DFT results

With r2SCAN+D4, we obtain for BiAu3S3 (P-3m1, #164) a formation energy of -0.1 eV per atom.
With r2SCAN meta-GGA, we obtain for CrB-type ScSi (Cmcm, #63) a formation energy of -0.9 eV per atom.